DFT results

With r²SCAN+SOC, we obtain for HfTi$_{4}$MoN$_{6}$ (P4/mmm) (remark: doubtful: it includes the strain energy of another functional's geometry) a formation energy per atom of -1.6 eV per atom.
Calculations on Sc$_{3}$Ru$_{2}$Pt (P4/mmm) with LDA yield a formation energy per atom of -0.8 eV per atom.
As measured, unstrained KTaO3 (Pm-3m) has an electronic permittivity of 4.592 and a refractive index of 2.216 (single crystal). With LDA, we obtain for cubic perovskite KTaO$_{3}$ (under +5.4% shear between [001] and [110]) a relative permittivity ε$_{r}$ (electronic contribution, averaged over directions) of 5.551 and an isotropically averaged refractive index n(λ → ∞) of 2.356.
With PBEsol, we obtain for BaGa (R-3m) (+1.5% uniaxial strain along [11-20]) (remark: without LO-TO splitting) a maximum zone-center phonon frequency (no LO-TO splitting) of 213 cm⁻¹.
Calculations on Ge$_{2}$S$_{3}$Se (Pm) (in the Hf$_{2}$S$_{3}$Se lattice) with r²SCAN yield a calculated VBM–CBM gap of 0.5 eV.
With r²SCAN, we obtain for InGa$_{3}$AsSb$_{3}$ (Cm) (remark: without LO-TO splitting) a maximum zone-center phonon frequency (no LO-TO splitting) of 176 cm⁻¹.
Calculations on ZrTaGa (P4/nmm) with HSE06 (remark: doubtful: it includes the strain energy of another functional's geometry) yield a formation energy per atom of -0.5 eV per atom.
With PET-OMAD-S+D3(BJ) (machine-learned potential), we obtain for Ca$_{2}$STe (P4/mmm) (remark: without LO-TO splitting) a maximum zone-center phonon frequency (no LO-TO splitting) of 260 cm⁻¹.
Calculations on TiAlMoNi (Cmm2) with HISS yield a calculated VBM–CBM gap of 0.0 eV.
With vdW-DF3-opt1, we obtain for SnAs (P6$_{3}$/mmc) a mean atomic volume of 24 Å^3/atom.
Calculations on RuPt (P4/nmm) with r²SCAN yield a lowest zone-center optical phonon frequency (negative if imaginary) of 89.92 cm⁻¹.
With MS1, we obtain for ZrRuCoP$_{2}$ (I-4m2) a formation energy per atom of -0.8 eV per atom.